Simulation summary

Formula & Theory & Reacting Pt-C bond length in reactant 1 [Å] & MBO(Pt–C) for the reacting bond in the first reactant & q$_{Hirshfeld}$(Pt) in the first reactant [e] & r(H-O) for the reacting bond of reactant 2 [Å] & Mayer bond order of the reacting H-O bond in the second reactant \\
\hline
the gas-phase protolysis Pt(CH3O)(CH3)2Cp + CH3OH → Pt(CH3O)2(CH3)Cp + CH4 & ωB97X-D3(BJ) & 2.05 & 0.94 & 0.54 & 0.96 & 0.98 \\